Simulation summary

Compound & Space group & Case & Theory & Remark & Result \\
\hline
ZrHgS$_2$ & R$\bar{3}$m & (11$\bar{2}$0) surface, 3.6 Å thick & hybrid DFT (HSE06) & - & theoretical minimum direct band gap 1.731 eV \\
Rh$_2$Ni$_2$AsP & P4mm & - & DFT (PBEsol) & - & D(E) averaged from about 0.4 eV below to about 0.4 eV above E$_F$ 0.234 states/eV per atom \\
Ra$_2$Sn & Fm$\bar{3}$m & (111) surface, 14.7 Å thick & hybrid DFT (HSE06) & - & specific surface energy 0.3 J/m^2 \\
SrRhGe$_3$ & I4mm & (100) surface, 8.8 Å thick & HISS & - & D(E) averaged from about 0.2 eV below to about 0.2 eV above E$_F$ 0.440 states/eV per atom \\
Ta$_7$Se$_{12}$ & C2/m & 2D slab, 2 ML & DFT (r2SCAN) & - & D(E) averaged from about 0.2 eV below to about 0.2 eV above E$_F$ 0.445 states/eV per atom \\
Hf$_2$CuGe & P2$_1$/m & (110) surface, 9.0 Å thick & HSEsol & - & D(E) averaged from about 0.2 eV below to about 0.2 eV above E$_F$ 0.760 states/eV per atom \\
hexagonal Ni$_3$Sn & - & (10$\bar{1}$0) surface, 4.5 Å thick & WC & doubtful & workfunction 4.5 eV \\
TaIr & Pmma & iridium-site magnesium (site 1 of 2), 1/12 substitution & r2SCAN+D3(BJ)-ATM & - & substitution energy E$_{sub}$ 2.2 eV \\